DFT results

tetragonal Pt$_2$CuIn (#139); r2SCAN meta-GGA; volume: 15.4 Å³/atom
orthorhombic IrAsTe (#31), +1% biaxial strain in the (100) plane; r2SCAN meta-GGA; lattice constant a: 3.913 Å; lattice constant b: 5.117 Å; lattice constant c: 6.272 Å; density: 10.44 g/cm³; mean distance to the nearest neighbour: 2.552 Å; shortest distance from As to its first shell of neighbours: 2.506 Å; vs measured: unstrained IrAsTe (pyrite type, Pa-3): density 11.19 g/cm³ (298 K, X-ray density)
tetragonal VPtO$_4$ (#109); AM05 (remark: not the ground state); net magnetic moment: 0.00 μB/atom
ScTiB4 (Immm); r2SCAN+SOC; volume: 9.2 Å³/atom
W3Cr (Pm-3n); PET-OMAD-S (machine-learned potential); bulk modulus: 291 GPa
half-Heusler HfCoBi (#216); DFT (PBEsol); bulk modulus: 139 GPa
CdLa2SiO6 (R-3); DFT (PBEsol); volume: 12.2 Å³/atom
tetragonal As$_3$O$_4$I (#123); DFT-LDA; formation energy: -1.05 eV/atom
rhombohedral TaTi$_2$N$_3$ (#155); PBEsol+DMFT; largest lasting moment of a d shell in the paramagnet: 0.182 μB; largest instantaneous moment of a d shell: 1.442 μB; mass enhancement of the quasiparticles: 1.149
CsKScBiSe4 (P2/m); r2SCAN+D3(BJ); lowest optical phonon at the zone centre (negative if imaginary): 44.93 cm⁻¹; mean electronic relative permittivity: 6.935; long-wavelength refractive index (mean over directions): 2.634
cubic SrAlF$_6$ (#225), on the lattice of CaAlF6; DFT-LDA; density of states within about 0.2 eV of the Fermi level: 1.389 states/eV per atom
rock salt LaO (#225); DFT (PBEsol); density of states within about 0.2 eV of the Fermi level: 0.498 states/eV per atom; mean Fermi velocity: 7.056 10⁵ m/s; Drude plasma energy (mean over directions): 6.731 eV; resistivity times mean free path, ρλ (mean over directions): 8.533 10⁻¹⁶ Ω m²
tetragonal Y$_2$ZnIn (#123), +2.4% uniaxial strain along [001]; HISS; density of states within about 0.2 eV of the Fermi level: 0.520 states/eV per atom; mean Fermi velocity: 4.931 10⁵ m/s; energy relative to the unstrained cell: 3.161 meV/atom; uniaxial stress, positive in tension: 1.612 GPa
NbWO4 (P-421m); DFT (PBEsol); bulk modulus: 269 GPa
hexagonal Nb$_2$ZnC (#194), +1% biaxial strain in the (10-10) plane; PET-OMat-S (machine-learned potential); volume: 15.0 Å³/atom
SrCa2Cd (P4mm); r2SCAN meta-GGA; resistivity times mean free path, ρλ (along c): 16.90 10⁻¹⁶ Ω m²
tetragonal Co$_4$NiPtGa$_6$ (#139); HISS; density of states within about 0.4 eV of the Fermi level: 0.179 states/eV per atom
PtS (P42/mmc), +1.5% shear strain between [001] and [100]; LAK; energy relative to the unstrained cell: 0.585 meV/atom; shear stress: 0.483 GPa
cubic Na$_3$BiS$_4$ (#217); PET-MAD-S 1.6+D3(BJ) (machine-learned potential); formation energy: -0.89 eV/atom
tetragonal TlHI$_2$ (#140); r2SCAN meta-GGA; formation energy: -0.50 eV/atom
tetragonal BaAg$_3$Ge (#107); r2SCAN meta-GGA; formation energy: -0.25 eV/atom
cubic Sc$_3$SiC (#221); r2SCAN meta-GGA (remark: without LO-TO splitting); highest zone-center phonon frequency: 561 cm-1
cubic V$_2$MoCr (#216); WC; density of states within about 0.2 eV of the Fermi level: 0.912 states/eV per atom; mean Fermi velocity: 4.824 10⁵ m/s
trigonal MnRu$_3$Ga$_2$ (#164), on the lattice of MnNi3Ga2; r2SCAN+rVV10; density of states within about 0.2 eV of the Fermi level: 0.484 states/eV per atom; spin polarisation near the Fermi level: 19.16 %; largest spin moment on one atom: 2.770 μB
rhombohedral Zn$_3$Ge$_5$ (#166); MACE-MPA-0 (machine-learned potential) (remark: doubtful: it relaxed to a cell whose proportions differ from the given one's by over 8%); lowest optical phonon at the zone centre (negative if imaginary): -60.48 cm⁻¹
tetragonal Hf$_2$Ti$_2$O (#123); BEEF-vdW; lowest optical phonon at the zone centre (negative if imaginary): 126.6 cm⁻¹
orthorhombic SrAg$_2$GeS$_4$ (#23); r2SCAN meta-GGA; volume: 22.6 Å³/atom
tetragonal CaGaSiN (#129); TPSS; calculated band gap: 0.00 eV
YZn2Ga (Amm2); SOGGA; density of states within about 0.2 eV of the Fermi level: 0.346 states/eV per atom
hexagonal AlCu (#191), +2.4% uniaxial strain along [1-100], other dimensions held; HSE06 hybrid DFT; density of states within about 0.2 eV of the Fermi level: 0.259 states/eV per atom; uniaxial stress, positive in tension: 3.697 GPa
tetragonal ScZn$_2$In (#123); PET-OMat-S (machine-learned potential); bulk modulus: 69 GPa
monoclinic CuBOSe (#9); TASK; hole mass (harmonic mean over directions): 0.980 m_e